Calculated properties

Task: estimate the r2SCAN result for an O atom (bonded to 2 In and 1 Ga; 3.35 Å from the defect) at interstitial H (charge -1; as H on metal; nearest metals Ga at 1.6 Å, Ga at 2.6 Å, In at 2.7 Å, Zn at 2.9 Å and Ga at 3.0 Å) in InGaZnO₄ with an amorphous structure (remark: such values missed their lab check; a learned potential made the glass; usually not the lowest form at this charge).
Answer: quadrupole coupling C_Q of ¹⁷O 5.90 MHz and field-gradient asymmetry η 0.40